Calculated properties

beta-Si$_{3}$N$_{4}$ in No. 176, Ge incorporated on the Si sublattice by r²SCAN => Bader charge of the Ge atom (defect charge 0) 2.22 e, Bader charge of the Ge atom (defect charge -2) 1.12 e
lone Ru adatom on the Sb-alloyed Cu(111) surface, with Sb in 25% of top-layer sites by RPBE (remark: not checked against measurements; the adatom is metastable, as it's lower once it enters or rearranges the surface; the added element's arrangement is assumed) => hopping diffusion barrier in the easiest direction 0.366 eV, barrier for exchange with a surface atom 0.645 eV
gas-phase reaction between RuOF$_{4}$ and NH$_{3}$ yielding the addition product Ru(NH$_{2}$)(OH)F$_{4}$ by transition-state theory with Eckart tunneling on r²SCAN-D4//ωB97X-D3(BJ) (remark: not checked against measurements; spin-contaminated; needs a change of spin, so may be far slower; may be far slower at low pressure) => log10 of the rate constant in cm³ molecule⁻¹ s⁻¹ (100 °C, triplet path, high-pressure limit) -21.3, log10 of the rate constant in cm³ molecule⁻¹ s⁻¹ (200 °C, triplet path, high-pressure limit) -19.7, log10 of the rate constant in cm³ molecule⁻¹ s⁻¹ (300 °C, triplet path, high-pressure limit) -18.4, log10 of the rate constant in cm³ molecule⁻¹ s⁻¹ (400 °C, triplet path, high-pressure limit) -17.4
F on O's site in amorphous In-Ga-Zn oxide (In:Ga:Zn = 2:1:3), Fermi level at the conduction band minimum, against ½F2 and ½O2 by DD-PBE0 (remark: a learned potential made the glass; not checked against measurements; some of its traps are shallow in r2SCAN, and may ionise in a larger cell) => standard deviation over sites of the formation energy (charge -1) 0.44 eV
amorphous indium gallium zinc oxide with an atomic ratio of In:Ga:Zn = 1:4:1, H atom (neighbours Ga at 1.74 Å (which has 4 O), Ga at 1.81 Å (4 O); nearest O at 2.44 and 2.44 Å) at an O vacancy holding one H (charge 0; as H on metal; the missing O was bonded to 3 Ga; nearest metals Ga at 1.8 Å, Ga at 2.0 Å, Ga at 2.3 Å, In at 2.9 Å and Zn at 3.1 Å) by LAK on r²SCAN geometries (remark: not checked against measurements; a learned potential made the glass; the structure isn't a minimum in HSE06; this form is never the stable one in HSE06) => isotropic ¹H hyperfine coupling 9.5 MHz, principal ¹H hyperfine value (smallest in size) 7.7 MHz, principal ¹H hyperfine value (middle in size) 8.5 MHz, principal ¹H hyperfine value (largest in size) 12.3 MHz
RuO4 adsorbed on hydroxylated α-Al2O3(0001), with 15.3 bridging OH per nm², coverage 0.73 per nm², intact by rev-vdW-DF2//r²SCAN+rVV10 (remark: not checked against measurements; the gap nearly closes, so it's sensitive to the cell and method) => adsorption energy (negative if bound) -0.50 eV
amorphous indium gallium zinc oxide with an atomic ratio of In:Ga:Zn = 1:1:4, O atom (bonded to 2 Ga and 2 Zn; 3.09 Å from the defect) at interstitial H (charge -1; as a hydroxyl; nearest metals Zn at 2.4 Å, Zn at 2.5 Å, Ga at 2.5 Å, Ga at 2.8 Å and In at 3.2 Å) by LAK on r²SCAN geometries (remark: such values missed their lab check; a learned potential made the glass; it may ionize in a larger cell; metals trap two of the electrons, and in HSE06 such forms are almost never as stable as charge +1; includes a lasting rearrangement of the glass) => quadrupole coupling C_Q of ¹⁷O 4.44 MHz
antipolar orthorhombic (Pbca) ZrO2 with Er on 6.25% of the cation sites and compensating vacancies on 1.56% of the O sites, stress-free, one quasi-random Zr30Er2O63 cell by r²SCAN+rVV10 (remark: not checked against measurements) => energy relative to the polar Pca21 phase -9.2 meV per formula unit